{"formula": "the transition state of the gas-phase abstraction Al(CH3)2Cl + CF3 → Al(CH2)(CH3)Cl + CHF3", "case": "doublet path", "xc": "ωB97X-D3(BJ)", "distance between the C and H atoms of the bond being broken [angstrom]": 1.29, "Mayer bond index of the breaking C···H bond": 0.58, "forming C–H bond length [angstrom]": 1.43, "Mayer bond order (MBO) of the C–H bond being formed": 0.42}
{"formula": "S diffusion along the Σ5(310)[001] STGB in fcc Rh", "xc": "RPBE", "remark": "the same calculation in r2SCAN missed its lab check", "energy of the segregated solute minus that at its most stable site in bulk Rh [eV]": -1.65}